Calculated properties

According to DFT-PBEsol, Hf2TiVO8 (C222) has a magnetic moment of 0.08 μB/atom. At the DFT (LDA) level, CoCu3 (110) (P4/mmm) (film 3.5 angstroms in thickness) shows a magnetic moment of 0.47 μB/atom.